Calculated properties

Formula  Functional  Remark  Activation energy from the adsorbed reactant [eV]  Ea,app (from the gas-phase reactant) [eV]
the reaction CH3NCH2* → CH3N* + CH2* on Si-terminated CoSi2(111)  rev-vdW-DF2  this method missed its lab check  1.02  -0.48